DFT results

harmonic transition-state theory on r2SCAN+rVV10//rev-vdW-DF2 predicts that *MoO2Cl2 + *B → *MoO2Cl + *BCl on Mo(110) (remark: the same calculation in rev-vdW-DF2 missed its lab check on barriers) has a base-10 logarithm of the per-site forward rate constant in s⁻¹ at 200 °C and unit coverages of 2.4, a base-10 logarithm of the per-site forward rate constant in s⁻¹ at 300 °C and unit coverages of 4.2, a base-10 logarithm of the per-site forward rate constant in s⁻¹ at 400 °C and unit coverages of 5.5 and a log10 of the reverse rate constant in s⁻¹ at 300 °C, per site at unit coverages of 7.2.
harmonic transition-state theory on optB88-vdW//rev-vdW-DF2 predicts that the surface reaction CHC_ads → CH_ads + C_ads over Ru(10-15) (remark: the same calculation in rev-vdW-DF2 missed its lab check on barriers) has a log10(k_f/s⁻¹) at 200 °C of -0.9, a log10(k_f/s⁻¹) at 300 °C of 1.5, a log10(k_f/s⁻¹) at 400 °C of 3.2 and a log10 of the reverse rate constant in s⁻¹ at 300 °C, per site at unit coverages of 3.3.